## zinc-blende GaBi, gap: HSE06, wavelength: 322, period: 100, width: 30, height: 150
Meep, on r2SCAN+rVV10 results
extinction ratio of the wire-grid polarizer at 322 nm: 37.8 dB
WGP transmittance T at λ = 322 nm: 63 %